CaAu4Ag2 in I4/mmm by r2SCAN -> phonon-limited in-plane resistivity ρab at room temperature 9.728 μΩ-cm, phonon-limited electrical resistivity ρc at room temperature 13.06 μΩ-cm, λep 0.330, mean free path le of conduction electrons at room temperature 13.59 nm
Hf2TiNbGe2 in P-4m2 by LDA -> computed electronic band gap 0.00 eV